| crystal | symmetry | system | method | work function [eV] |
|---|---|---|---|---|
| Li5Pt2(010) surface | Cmmm, #65 | - | GGA-PBE | 3.10 |
| copper(II) sulphide(0001) surface | R-3m, #166 | another cut of the same face | r²SCAN | 5.46 |